DFT results

According to r2SCAN+rVV10, a ruthenium dopant on a gallium site in zinc-blende gallium antimonide has a Q_Bader(Ru), q = +1 of -0.25 e, a Q_Bader(Ru), q = 0 of -0.29 e and a Q_Bader(Ru), q = -1 of -0.38 e. At the HSE06 level, the hydrogen interstitial adjacent to a native nitrogen interstitial in wurtzite gallium nitride (ground-state structure at each charge state q) (remark: the pair may not be bound; a charge isn't stable at this strain; not checked against measurements) shows a Fermi level above EV at which the stable charge state changes between +2 and +1, for the lowest-energy defect orientation at -1% strain under uniaxial stress along [100] of -0.017 eV. According to r2SCAN+rVV10, a free-standing (100) slab of monoclinic (P21/c) Hf0.5Zr0.5O2 with 6 cation layers (Hf/Zr in alternate layers, double-sided adsorption, 1 HF per side, cell area 27 Å²) (remark: the same calculation in HSE06 missed its lab check; sensitive to the arrangement of H; the k-mesh can miss a band edge) has an IE from the bulk valence band edge (two-face mean) of 8.28 eV. At the ωB97M-V without VV10//ωB97X-D3(BJ) level, gaseous AsH2(iPr) (name: isopropylarsine) shows a net dipole moment of 1.03 D. At the transition-state theory on optB88-vdW//r2SCAN+rVV10 level, the reaction SiH3(NiPr2) → SiH2(NiPr2)* + H* (SiH3(NiPr2) = (diisopropylamino)silane) at a full inhibitor layer of butanethiol (bound by BuSH → C4H9S* + ½ H2; 5.7 per nm²) on bare Ru(0001) (1.57 nm² cell, gas at 10 Pa) (remark: not checked against measurements; from a constrained structure, not a true saddle; with estimated vibrations) shows an Arrhenius Ea of the reaction from the adsorbed state at 250 °C of 5.20 eV, a log10(k/s⁻¹) from the adsorbed state at 250 °C of -37.4 and a log10 of the reactive sticking probability at 250 °C of -51.2. At the transition-state theory on ωB97M-V//r2SCAN+rVV10 level, the reaction O-H* + HfCpCl3 → O-HfCl3* + CpH (HfCpCl3 = trichloro(cyclopentadienyl)hafnium) at a full inhibitor layer of bis(dimethylamino)dimethylsilane (bound by SiMe2(NMe2)2 + H* → SiC4H12N* + C2H7N; 1.7 per nm²), less one molecule per cell, on amorphous HfO2 surface with an OH density of 6.7 nm⁻² (10 Pa gas pressure, 1.19 nm² cell) (remark: not checked against measurements; a higher saddle may lie on the way; an unconfirmed saddle; includes a rearrangement of the surface; one patch of a glass that a learned potential made; other bonds change too; with estimated vibrations) shows a log10 of the backward rate constant (s⁻¹) at 250 °C of 6.2. According to r2SCAN+rVV10, the band of the Si-O stretch of O bonded to Hf and Si (mixed with the Hf-O stretch of O bonded to Hf and Si; one mode per cell) at the reacting site after the step O-H* + HfCl4 → O-HfCl3* + HCl on dried amorphous SiO2 with strained, exposed Si sites and 1.4 free OH/nm² (cell covering 1.5 square nanometres) (remark: one small patch, and a learned potential made the glass; the product may have lower forms) has a mean length of the bonds involved in the stretch of 1.628 Å, a bond-projected interatomic force constant in Cartesian coordinates of 21.6 eV/Å² and a contribution of the assigned motion to the band of 51 %. According to RPBE, copper atom replacing nickel at the Σ3 [1-10](112) symmetric tilt grain boundary in NiAl of CsCl type (one segregated atom for every 0.80 nm² of boundary) (remark: not checked against measurements) has an energy of the solute at its most stable segregation site minus that on a substitutional site in bulk NiAl of -0.13 eV. According to ωB97X-D3(BJ), gaseous Si(O)Me⁺ (singlet, cation of: methyloxosilicon) has a Hirshfeld charge q(Si) of 0.98 e, a Hirshfeld charge q(O) of -0.28 e and a Hirshfeld charge on the CH₃ ligand of 0.30 e. At the rev-vdW-DF2 level, SiCl2F2 adsorbed on Si/Ti-terminated C54-TiSi2(131) (axes a < b < c) (remark: this method missed its lab check) shows a chemisorption or physisorption energy (negative if bound) of -0.67 eV and a formation energy with HF(g), SiH4(g), HCl(g) and H2(g) as reference species of -4.81 eV. At the r2SCAN+rVV10 level, polar orthorhombic (Pca21) Hf0.5Zr0.5O2 with Ce on 6.25% of the cation sites ((001) film at +3% biaxial strain, one quasi-random Hf15Zr15Ce2O64 cell) shows an average Bader charge of Ce of 2.42 e, an average Bader charge of Hf of 2.73 e, an average Bader charge of Zr of 2.69 e and an average Bader charge of O of -1.35 e. At the PBEsol level, perovskite CaTiO3:Y,Al (2 Y_Ca + 2 Al_Ti per 8 f.u.) (one SQS supercell relaxed to zero stress, P1 symmetry, apc ≤ bpc ≤ cpc, monodomain, fixed-strain response at T = 0 K) (remark: the same calculation in r2SCAN+rVV10 missed its lab check; the perovskite cell's tilts and polarity may come from its cation order; the cell is polar, so this may be a frozen ferroelectric's response; r2SCAN+rVV10 overestimates undoped CaTiO3's permittivity) shows a smallest principal component of the static permittivity tensor of 62.7, an intermediate principal component of the diagonalized static dielectric tensor of 67.9 and a largest principal static dielectric constant of 83.0. According to transition-state theory on HSE06-D3(BJ)//r2SCAN+rVV10, the reaction [C6H6N]* + Mo(NtBu)2(NMe2)2 → NMe2* + [C6H6N]Mo(NtBu)2(NMe2) (Mo(NtBu)2(NMe2)2 = bis(tert-butylimido)bis(dimethylamido)molybdenum) at a full inhibitor layer of aniline (bound by aniline + OH* → C6H6N* + H2O; 4.5 per nm²) on amorphous Al2O3 surface with an OH density of 7.2 nm⁻² (10 Pa gas pressure, 1.11 nm² cell) (remark: not checked against measurements; a higher saddle may lie on the way; a surface atom is drawn up, over an unknown barrier; an inhibitor lifts off the surface, over an unknown barrier; crowded by its periodic images; from a constrained structure, not a true saddle; includes a rearrangement of the surface; one patch of a glass that a learned potential made; the slab has a lower form; the top may be a constrained point on the way into the layer; with estimated vibrations) has a log₁₀ of the net reaction rate per surface site (s⁻¹) at 150 °C, side reactions ignored of -40.3, a log₁₀ of the net reaction rate per surface site (s⁻¹) at 250 °C, side reactions ignored of -32.1 and a log₁₀ of the net reaction rate per surface site (s⁻¹) at 350 °C, side reactions ignored of -27.0. According to HSE06, Sb on Si's site in β-Si3N4 (P63/m) (in its lowest form at each charge) (remark: not checked against measurements) has a shift of the defect formation energy on -1.5% hydrostatic volume change, q = -1, Fermi level pinned at the valence band maximum of 207 meV, a shift of the defect formation energy on +1.5% hydrostatic volume change, q = -1, Fermi level pinned at the valence band maximum of -218 meV, a ΔE_form (-2% biaxial strain, (001) plane, q = -1, EF at VBM) of 613 meV, a ΔE_form (+2% biaxial strain, (001) plane, q = -1, EF at VBM) of -707 meV, a strain-induced shift in formation energy for the lowest-energy defect orientation, uniaxial stress along [100], -1% strain, q = -1, EF = E_VBM of -29 meV and a strain-induced shift in formation energy for the lowest-energy defect orientation, uniaxial stress along [100], +1% strain, q = -1, EF = E_VBM of -229 meV. According to RPBE on rescaled rev-vdW-DF2 geometries, the Si-terminated IrSi(011) slab with one Cl atom substituted for Si in its uppermost atomic plane (lattice parameters b < a < c, Cl moves off the lattice site on relaxation) (remark: the same calculation in rev-vdW-DF2 missed its lab check on pure metals; reference state: a whole plane shifted sideways, so it may depend on the slab's size) has an energy of the impurity at this site relative to the same kind of site 4.5 Å deep (negative means more stable here) of -3.05 eV. At the r2SCAN+rVV10 level, zinc blende GaN co-doped with 25% Mg and 12.5% Ta on the cation sites (relaxed lattice parameters and positions (zero stress), one Ga30Mg12Ta6N48 SQS, no configurational averaging) (remark: not checked against measurements) shows an a of 4.586 Å. At the r2SCAN-D4//ωB97X-D3(BJ) level, the gas-phase dissociative electron attachment e⁻ + CFBrI2 → CFI2⁻ + Br (remark: not checked against measurements) shows a minimum energy thermochemically required for the reaction at 0 K of -0.17 eV. According to rev-vdW-DF2, BF(ads) → B(ads) + F(ads) on Mo(321) with 23.4 B atoms per nm² preadsorbed (1.11 nm² of surface per periodic cell) (remark: this method missed its lab check on clean surfaces' barriers; the layer has a lower arrangement that the search missed) has an activation barrier relative to the adsorbed reactant of 1.09 eV and a change in apparent activation energy relative to the clean surface, both measured from the gas phase of 0.73 eV. According to r2SCAN, the fluorine interstitial adjacent to the fluorine interstitial in 4H-silicon carbide (4H polytype, charge 0, C1 symmetry, atom: the defect's F nearest to C, with 1 C and 1 Si as neighbours) has an Einstein wavenumber ν̃_E in the stiffest direction with the remaining atoms held fixed of 691 cm-1, a second-highest vibrational wavenumber from the single-atom partial Hessian (all other atoms frozen) of 505 cm-1 and a lowest vibrational wavenumber from the single-atom partial Hessian (all other atoms frozen) of 183 cm-1. At the r2SCAN+rVV10 with PBEsol's Born charges and ε∞ level, a (110)-oriented SrTiO3/BaZrO3 perovskite superlattice (1 and 1 cation planes in turn, stress-free, space group Fmm2, pseudocubic axes a ≤ b, single domain at 0 K and fixed strain) (remark: this method missed its lab check; the cell is polar, so this may be a frozen ferroelectric's response; omits the quantum motion that keeps real SrTiO3 non-polar) shows a mean out-of-plane relative permittivity over a field sweep of ±1 MV cm⁻¹ of 59.1, an out-of-plane ΔP at E = 1 MV/cm of 5.15 μC/cm² and an energy-storage density W at E = 1 MV/cm (E ⊥ layers) of 2.55 J/cm³. According to r2SCAN on HSE06 geometries, the tungsten interstitial in diamond cubic silicon (charge +1, spin 1/2, about C3v symmetry, nucleus: Si with 4 Si at 2.36 to 2.47 Å and 1 W at 2.73 Å, 2.73 Å from the atom with the most spin, mean of 3 alike) (remark: sensitive to the k-mesh) has a net spin within the atom's Voronoi cell of 0.065 electrons. At the PBEsol on HSE06 geometries level, the model's 6 Ga atoms bonded to two As and two O in the In0.5Ga0.5As in a stack of Al2O3 on the cation-terminated (001) face of In0.5Ga0.5As (remark: atoms' shifts narrowly missed their lab check; one small model of the interface; the alloy is an ordered stand-in) shows a mean initial-state ΔBE(Ga 2p) relative to the In0.5Ga0.5As interior average of -0.46 eV, a minimum initial-state ΔBE(Ga 2p) vs. mean line in the In0.5Ga0.5As interior of -1.00 eV and a maximum initial-state chemical shift of the Ga 2p binding energy from its average inside the In0.5Ga0.5As of -0.07 eV. According to PBEsol + transition-state theory with r2SCAN vibrations, the Al adatom on fcc Al(331) (ideal cut) (remark: the same calculation in r2SCAN missed its lab check) has a log10 of the single-defect diffusivity transverse to [-110] in cm² s⁻¹ at 300 °C of -8.7, a log10 of the mass-transport surface diffusion coefficient multiplied by layer thickness (δD, cm³/s) at 100 °C, ⊥ [-110] of -23.6, a log10 of the mass-transport surface diffusion coefficient multiplied by layer thickness (δD, cm³/s) at 300 °C, ⊥ [-110] of -18.7 and a log10 of the mass-transport surface diffusion coefficient multiplied by layer thickness (δD, cm³/s) at 400 °C, ⊥ [-110] of -17.4. According to PBEsol on HSE06 geometries, a vacancy of In in InGaZnO4 (P2/m) (Ga and Zn ordered in rows, charge -1, spin 1, on the In site with 6 O at a mean 2.19 Å, about C2h symmetry, nucleus: Ga with 5 O at 1.87 to 2.17 Å, 4.8 Å from the atom with the most spin, mean of 4 alike) (remark: this charge is never the stable one; the isotropic part lacks core polarization) has a ⁶⁹Ga isotropic hyperfine coupling of -5.26 MHz and an anisotropic part (A∥ − a_iso)/2 of the ⁶⁹Ga hyperfine interaction of 0.21 MHz. At the r2SCAN+rVV10 level, RuO4 on AlN(0001) with the top Al atoms 75% NH2- and 25% NH3-covered (adsorbed as the whole molecule, 1.00 per square nanometre) (remark: the gap nearly closes, so it's sensitive to the cell and method; the slab has an unscreened polarization field) shows a slab deformation energy of 0.02 eV, an adsorbate contribution to the deformation energy of 0.01 eV, an interaction energy between the distorted adsorbate and distorted surface of -0.53 eV, a nonlocal dispersion component of E_ads of -0.23 eV, a zero-point vibrational energy difference upon adsorption of 0.00 eV and a highest harmonic wavenumber of the adsorbate of 976 cm-1. At the PBEsol ΔSCF on HSE06 geometries level, an Al atom (bonded to 4 O at 1.69 to 1.81 Å; 1.0 Å into the amorphous SiO2 from the SiO2/Al2O3 interface nearest the channel's lower face) in a stack of Al2O3/SiO2 bilayer on (001) silicon (remark: atoms' shifts narrowly missed their lab check; one small model of the interface; the frozen core made Al's shifts 12% off in test molecules; includes this model's interface dipole) shows an Al 2p CLS vs. mean BE inside a-Al2O3 of -0.74 eV, an initial-state (IS) term of the Al 2p core-level shift (CLS) with the mean line inside the amorphous Al2O3 taken as zero of -0.75 eV and an Al 2p binding-energy shift due to final-state effects (reference: average line inside the amorphous Al2O3 film) of 0.01 eV. According to r2SCAN+rVV10, one Na atom on free-standing monolayer 1T-PtSe2 with one Se vacancy in the upper face (remark: this method missed its lab check) has an adsorption energy at the most stable site, relative to the isolated atom (positive = bound) of 2.59 eV, a penetration transition-state energy vs. free atom of 0.34 eV, a most favorable site energy measured from bulk sodium of -1.45 eV, a ΔETS for passing through the sheet (ref. bulk Na) of 1.47 eV, an energy relative to an adatom on the pristine sheet at its deepest site of -0.88 eV and an energy at the top of the pass-through path measured from the adatom state on the pristine monolayer of 2.05 eV. At the r2SCAN+rVV10 level, gaseous Ga(CH3)3 shows an E_dim per dimer (negative = bound) of -0.46 eV. At the rev-vdW-DF2 level, an antiparallel bilayer of ZrS2 on GaSe midway between AbbA BaC and AbbA CbA stacking (stacking listed bottom to top, anions in uppercase, layers strained to a common in-plane lattice constant) (remark: not checked against measurements; sensitive to the choice of valence shells) shows a total energy minus that of the AbbA BaC structure of 5.50 meV per unit cell and an interlayer spacing d (between the facing atomic planes) of 3.186 Å. At the ωB97M-V//ωB97X-D3(BJ) level, the gas-phase dissociation WO2(NMe2)2 → WO(NMe2)2 + O (remark: not checked against measurements) shows a 0 K bond dissociation energy of 7.03 eV. At the B2GP-PLYP-D3(BJ)//ωB97X-D3(BJ) level, the gas-phase ion-pair formation e⁻ + CoCl2(NH3) → CoCl(NH3)⁺ + Cl⁻ + e⁻ (remark: not checked against measurements) shows a minimum energy thermochemically required for the reaction at 0 K of 7.45 eV. At the transition-state theory on optB88-vdW//r2SCAN+rVV10 level, the reaction O-H* + Hf(MeCp)2Me2 → O-Hf(MeCp)2Me* + CH4 (Hf(MeCp)2Me2 = dimethylbis(methylcyclopentadienyl)hafnium) on amorphous TiO2 surface with an OH density of 4.1 nm⁻² (10 Pa gas pressure, 1.46 nm² cell) (remark: r2SCAN+rVV10 missed its lab check on sticking probabilities; one patch of a glass that a learned potential made) shows a log₁₀ of the net reaction rate per surface site (s⁻¹) at 150 °C, side reactions ignored of 4.1, a log₁₀ of the net reaction rate per surface site (s⁻¹) at 250 °C, side reactions ignored of 4.1, a log₁₀ of the net reaction rate per surface site (s⁻¹) at 350 °C, side reactions ignored of 4.0 and a log₁₀ of the net reaction rate per surface site (s⁻¹) at 450 °C, side reactions ignored of 4.0.